Calculated properties

1. La₃IrC₄ in C2/m, monoclinic: r2SCAN meta-GGA bulk modulus B 100 GPa